[PBEsol] RbRhO2 (space group R-3m): isotropically averaged refractive index n(λ → ∞) = 2.682
[PBEsol] Ti2SnO6 (space group No. 162): isotropically averaged refractive index n(λ → ∞) = 2.508, birefringence n∥ − n⊥ relative to the optic axis = -0.303